Computed values

crystal & space group & case & method & remark & result & measured \\
\hline
Zr4AuIn3 & P4/mmm & - & SevenNet-0 (machine-learned potential) & - & lowest optical phonon at the zone centre (negative if imaginary) 37.70 cm⁻¹ & - \\
F6SnTi & Fm-3m & - & optB86b-vdW & - & volume 19.4 Å³ per atom & - \\
AgAu8 & I4/mmm & - & MVS & - & density of states within about 0.2 eV of the Fermi level 0.253 states/eV per atom & - \\
Hf2PtS6 & P-3m1 & - & r2SCAN+D3(BJ) & - & bulk modulus 44 GPa & - \\
Co3Mn2Si & P-3m1 & - & MACE-MPA-0 (machine-learned potential) & - & volume 11.3 Å³ per atom & - \\
C5H4F2OS2 & C2/c & +0.5% biaxial strain in the (100) plane & rVV10 & - & energy relative to the unstrained cell 0.068 meV/atom; mean in-plane stress, positive in tension 0.171 GPa & - \\
GeIn4Sb2Te & I-42m & - & HSE06 & - & formation energy -0.22 eV per atom & - \\
Co5Fe2Ni5 & C2/m & - & r2SCAN & doubtful: it includes the strain energy of another functional's geometry & formation energy -0.04 eV per atom & - \\
Co2Ta & Fd-3m & at 3 GPa & PBEsol & - & lattice constant a 6.619 Å; density 13.69 g/cm³; mean distance to the nearest neighbour 2.475 Å; shortest distance from Ta to its first shell of neighbours 2.744 Å; longest distance from Ta to its first shell of neighbours 2.866 Å; change in volume -1.073 % & Co2Ta (α, MgZn2 type, P63/mmc) at ambient pressure: density 12.73 g/cm³ (X-ray density, X-ray diffraction); Co2Ta (β, C15 Cu2Mg type, Fd-3m) at ambient pressure: a = 6.72 Å (high-temperature phase) \\
In2Al2AsSb3 & Fmm2 & - & HSE06 & - & computed smallest direct gap 1.044 eV & - \\
Ge2TiSnO6 & Fm-3m & - & r2SCAN & - & mean electron effective mass 0.31 electron masses & - \\
HfMnRhFe & P4/nmm & - & r2SCAN & doubtful: it includes the strain energy of another functional's geometry & energy relative to the F-43m order 65.42 meV/atom & - \\
NbPd2 & Immm & +1.2% biaxial strain in the (001) plane & r2SCAN+SOC & - & volume 15.8 Å³ per atom & - \\
Au4Ga3La & P4/mmm & - & r2SCAN & - & computed band gap 0.00 eV & - \\
Ca2Li4Zn3Ga & P-4m2 & - & r2SCAN & - & formation energy -0.13 eV per atom & - \\
Ag6Al5Ti & Cmmm & +1% biaxial strain in the (001) plane & EAM (force field) & - & energy relative to the unstrained cell 0.870 meV/atom; mean in-plane stress, positive in tension 0.792 GPa & - \\
NbAgSi2 & P4/nmm & - & HSE06 & without LO-TO splitting & highest zone-center phonon frequency 391 cm⁻¹ & - \\
BaP2Ta & R-3m & - & PBEsol & - & bulk modulus 93 GPa & - \\
H8N2S2Sn4 & C2/c & - & optB88-vdW & - & computed band gap 1.56 eV & - \\
CsN2Nb & Fd-3m & - & PBEsol & - & formation energy -0.89 eV per atom & - \\
F6NaRe & R-3m & - & PBEsol & - & net magnetic moment 0.25 μB per atom & - \\
Be2S7Zn5 & R3m & +2% biaxial strain in the (0001) plane & r2SCAN+rVV10 & - & computed band gap 3.09 eV & - \\
Co2NiPtTi2W2 & Cmmm & +0.5% biaxial strain in the (001) plane & r2SCAN & - & longest distance from Pt to its first shell of neighbours 2.799 Å; strain normal to the (001) plane -0.686 % & - \\
GeTaW & P-62m & - & PET-OMat-S (machine-learned potential) & - & bulk modulus 222 GPa & - \\
Co4Sc3Ta & P4/mmm & - & PBEsol & - & formation energy -0.30 eV per atom & - \\
CoO2S2Sr2Zn & P3m1 & on the lattice of Sr2CoZnO2Se2 & HSE06 & - & largest spin moment on one atom 2.614 μB & - \\
IrMo2O6 & P-3m1 & at 7.5 GPa & r2SCAN & not the ground state & density of states within about 0.2 eV of the Fermi level 0.168 states/eV per atom; spin polarisation near the Fermi level -13.97 %; largest spin moment on one atom 1.388 μB & - \\
AlO3Ti & Pnma & +4.5% biaxial strain in the (001) plane, other dimensions held & r2SCAN & - & mean distance to the nearest neighbour 1.914 Å; shortest distance from Ti to its first shell of neighbours 1.942 Å; longest distance from Ti to its first shell of neighbours 2.380 Å & - \\
Mo5Ru3Ni2 & Cm & - & LDA & - & computed band gap 0.00 eV & - \\
AsNpTe & P4/nmm & - & r2SCAN & - & net magnetic moment 1.19 μB per atom & - \\
As4Te5 & P21/m & at 2 GPa & r2SCAN+D3(BJ) & - & volume 29.9 Å³ per atom & - \\
ordered Rb0.5K0.5CuC2 & P-4m2 & at 4 GPa & LDA & - & hole mass (harmonic mean over directions) 3.306 m_e & - \\